AuBiTe (P213), (001) surface, 3.4 Å film
functional: DFT-HSE06
remark: doubtful: it includes the strain energy of another functional's geometry
surface energy: 0.1 J/m²